Computed values

1. NiAs-type ScTe (space group P63/mmc), +1.5% shear strain between [1-100] and [11-20]: r²SCAN average nearest-neighbour interatomic distance 2.948 angstrom, shortest Sc–neighbor distance in the first coordination shell 2.948 angstrom, longest center-to-vertex distance in the Sc coordination polyhedron 2.958 angstrom
2. ordered In$_{0.75}$Ga$_{0.25}$Se$_{0.75}$S$_{0.25}$ (space group R3m, no. 160), +1.2% shear deformation between [11-20] and [0001]: r²SCAN+D3(BJ) average nearest-neighbour interatomic distance 2.568 angstrom, shortest Se–neighbor distance in the first coordination shell 2.509 angstrom, longest center-to-vertex distance in the Se coordination polyhedron 2.621 angstrom
3. LaAuPb (space group P63mc), +0.75% shear strain between [1-100] and [0001]: r²SCAN average nearest-neighbour interatomic distance 2.995 angstrom, shortest Au–neighbor distance in the first coordination shell 2.912 angstrom, longest center-to-vertex distance in the Au coordination polyhedron 3.214 angstrom
4. disodium selenate (space group Cmcm, no. 63), in the unit cell of Na$_{2}$SO$_{4}$: PBEsol average nearest-neighbour interatomic distance 1.817 angstrom, ⟨d⟩ from the Se site to its 4 NNs 1.654 angstrom
5. CsNaBr2 (space group P4/nmm), +1.5% biaxial strain in the (001) plane, other dimensions held: HSE06 average nearest-neighbour interatomic distance 3.025 angstrom, shortest Na–neighbor distance in the first coordination shell 2.803 angstrom, longest center-to-vertex distance in the Na coordination polyhedron 2.913 angstrom
6. MnWB (space group P4/mbm), on the lattice of MoWB: PBEsol average nearest-neighbour interatomic distance 2.210 angstrom, ⟨d⟩ from the Mn site to its 15 NNs 2.719 angstrom
7. Sc$_{6}$In$_{2}$CN (space group P4/mmm, no. 123), +1.5% shear deformation between [110] and [001]: r²SCAN average nearest-neighbour interatomic distance 2.431 angstrom, shortest C–neighbor distance in the first coordination shell 2.253 angstrom, longest center-to-vertex distance in the C coordination polyhedron 2.265 angstrom
8. Pb$_{2}$CGe (space group R3m, no. 160), +1.5% uniaxial deformation along [0001], cell otherwise fixed: r²SCAN average nearest-neighbour interatomic distance 2.437 angstrom, shortest Ge–neighbor distance in the first coordination shell 2.677 angstrom, longest center-to-vertex distance in the Ge coordination polyhedron 2.810 angstrom
9. Sc3CoAl (space group P63/mmc), on the lattice of Sc3CoIn: r²SCAN average nearest-neighbour interatomic distance 2.622 angstrom, ⟨d⟩ from the Al site to its 12 NNs 3.297 angstrom
10. Lu$_{2}$NiZnO$_{6}$ (space group C2/m, no. 12), in the unit cell of La$_{2}$NiZnO$_{6}$: PBEsol average nearest-neighbour interatomic distance 1.999 angstrom, ⟨d⟩ from the Lu site to its 5 NNs 2.269 angstrom
11. PbCO3 (space group R32), on the lattice of BaCO3: HSE06 average nearest-neighbour interatomic distance 1.574 angstrom, ⟨d⟩ from the Pb site to its 6 NNs 2.692 angstrom
12. TaZrCoSi$_{2}$ (space group C2/m, no. 12), in the unit cell of HfZrCoSi$_{2}$: r²SCAN average nearest-neighbour interatomic distance 2.454 angstrom, ⟨d⟩ from the Ta site to its 10 NNs 2.777 angstrom
13. rhombohedral Bi (space group R-3m), +2% biaxial strain in the (10-10) plane, other dimensions held: r²SCAN average nearest-neighbour interatomic distance 3.082 angstrom, shortest Bi–neighbor distance in the first coordination shell 3.082 angstrom, longest center-to-vertex distance in the Bi coordination polyhedron 3.731 angstrom
14. CaLa$_{2}$TiO$_{6}$ (space group R-3, no. 148), in the unit cell of CaLa$_{2}$ZrO$_{6}$: HSE06 average nearest-neighbour interatomic distance 2.126 angstrom, ⟨d⟩ from the Ti site to its 6 NNs 2.008 angstrom
15. Cr2Te2ClI (space group Pmm2), on the lattice of Cr2Se2ClI: rev-vdW-DF2 average nearest-neighbour interatomic distance 2.523 angstrom, ⟨d⟩ from the Te site to its 4 NNs 2.640 angstrom
16. BaSbAs$_{2}$ (space group C2/m, no. 12), +4.5% shear deformation between [010] and [100]: r²SCAN average nearest-neighbour interatomic distance 2.712 angstrom, shortest Sb–neighbor distance in the first coordination shell 2.630 angstrom, longest center-to-vertex distance in the Sb coordination polyhedron 2.851 angstrom